DFT results

## BaCu(TeO₃)₂ [C2/c, monoclinic], temperature: 300 K
DFT-r2SCAN results
frequency below which heat is carried (50%): 41 cm-1
frequency below which heat is carried (90%): 207 cm-1

## Sr4CaO5 [I4/m], at 300 K
DFT-r2SCAN results
frequency below which heat is carried (50%): 49 cm-1
frequency below which heat is carried (90%): 125 cm-1

## TaMnFeSn [F-43m], at 600 K
DFT-r2SCAN results
frequency below which heat is carried (50%): 72 cm-1
frequency below which heat is carried (90%): 128 cm-1

## Sm₂SnS₅ [Pbam, orthorhombic], temperature: 600 K
DFT-r2SCAN results
frequency below which heat is carried (50%): 60 cm-1
frequency below which heat is carried (90%): 143 cm-1

## Ta₂Ir₂GaSb [I-42d, tetragonal], temperature: 600 K
DFT-r2SCAN results
frequency below which heat is carried (50%): 66 cm-1
frequency below which heat is carried (90%): 134 cm-1

## CoSbS [P2₁3, cubic], temperature: 600 K
DFT-r2SCAN results
frequency below which heat is carried (50%): 77 cm-1
frequency below which heat is carried (90%): 118 cm-1

## BaAl₂S₄ [Cccm, orthorhombic], temperature: 300 K
r2SCAN+rVV10 results
frequency below which heat is carried (50%): 78 cm-1
frequency below which heat is carried (90%): 256 cm-1

## MgAuF₅ [P-1, triclinic], temperature: 300 K
DFT-r2SCAN results
frequency below which heat is carried (50%): 55 cm-1
frequency below which heat is carried (90%): 320 cm-1